DFT results

- monoclinic ZrO2, Zr_i, charge +1, spin 1/2, about C1 symmetry, nucleus: Zr with 7 O at 2.13 to 2.29 Å and 1 Zr at 2.76 Å, 2.76 Å from the atom with the most spin: DD-PBE0 on HSE06 geometries (remark: not checked against measurements) quadrupole coupling eQVzz/h of ⁹¹Zr 25.8 MHz
- ZrSiO4 in I4_1/amd, V_Si, charge -1, spin 1/2, about C1 symmetry, nucleus: Zr with 8 O at 2.10 to 2.28 Å, 3.1 Å from the atom with the most spin: PBEsol on HSE06 geometries (remark: the state is in doubt) quadrupole coupling eQVzz/h of ⁹¹Zr -14.4 MHz, net spin on the atom (in its Voronoi cell) 0.007 electrons
- HfZrO4 in Pc, interstitial N, polar orthorhombic phase, Hf and Zr in alternate (001) planes, charge 0, spin 1/2, about C1 symmetry, nucleus: Zr with 7 O at 2.02 to 2.25 Å and 1 N at 2.89 Å, 2.89 Å from the atom with the most spin: DFT-HSE06 quadrupole coupling eQVzz/h of ⁹¹Zr -26.0 MHz, field-gradient asymmetry η 0.78, net spin on the atom (in its Voronoi cell) 0.008 electrons, net s spin on the atom (in its PAW sphere) 0.002 electrons, net p spin on the atom (in its PAW sphere) 0.001 electrons, net d spin on the atom (in its PAW sphere) 0.006 electrons